First-principles data

Ba₂SrAu₃In₉ intermetallic [Fmm2, no. 42]; DFT-PBEsol; volume per atom: 26.6 Å3/atom
yttrium cobalt copper sulfide Y₄CoCuS₂ [Pm, no. 6]; DFT-PBEsol; volume per atom: 20.3 Å3/atom
Sc₄Sb₂PS [Cmmm, no. 65]; DFT-PBEsol; volume per atom: 21.3 Å3/atom
SnPb₄GeBr₁₂ [C2/m, no. 12]; r2SCAN+rVV10; volume per atom: 33.8 Å3/atom